{"formula": "InGaZnO4 (amorphous, quench rate = 270 K/ps)", "case": "O atom (bonded to 2 Ga and 1 Zn; 2.20 Å from the defect) at interstitial H (charge -1; as a hydroxyl; nearest metals Zn at 2.4 Å, Zn at 2.5 Å, In at 2.7 Å, In at 2.8 Å and Ga at 3.2 Å)", "xc": "r²SCAN", "remark": "such values missed their lab check; a learned potential made the glass; metals trap two of the electrons, and in HSE06 such forms are almost never as stable as charge +1", "nuclear quadrupole coupling constant C_Q of ¹⁷O [MHz]": -4.76, "η (EFG)": 0.54}